{"formula": "Fe2Mn2La4O11", "sg": "P1", "xc": "r2SCAN", "volume [Å^3/atom]": 12.7}
{"formula": "CsZn2BO3Cl2", "sg": "R32", "xc": "r2SCAN+rVV10", "E_form [eV/atom]": -2.06}
{"formula": "AlCu3U2", "sg": "P63/mmc", "xc": "r2SCAN", "volume [Å^3/atom]": 16.6}
{"formula": "Y2TlCsTe4", "sg": "P2/m", "xc": "r2SCAN+rVV10", "D_calc [g/cm3]": 5.80, "ΔE vs. competing phases [meV atom⁻¹]": 16, "E_coh [eV/atom]": 4.17}